First-principles data

- self-trapped holes (a peroxide at charge +2) in amorphous In-Ga-Zn oxide (In:Ga:Zn = 1:1:2), on atoms within a few Å of an O site at the top of the valence band, originally bonded to Zn at 1.88 Å, Zn at 1.90 Å, Zn at 1.91 Å: HISS (remark: a learned potential made the glass; not checked against measurements, and a related check on crystals missed; a single hole may be bound too weakly; one site in one model; includes a lasting rearrangement of the glass) effective correlation energy U -0.24 eV
- O at an interstitial site in low-density amorphous InGaZnO4, ρ = 4.75 g cm⁻³, peroxide-type site, coordination in charge state 0: O_a (Ga 1.89 Å, In 2.15 Å), O_b (Zn 2.05 Å, In 2.22 Å): HISS (remark: a learned potential made the glass; not checked against measurements, and a related check on crystals missed; a single hole may be bound too weakly; one site in one model; includes a lasting rearrangement of the glass; a lower form of another sort isn't counted) effective correlation energy U -1.40 eV